NiPt4Fe4 [I4/mmm] was studied in HISS, where its calculated band gap equals 0.00 eV.

ScSb5Se3Te6 [Cm] was studied in HSE06+D3, where its calculated band gap equals 0.85 eV.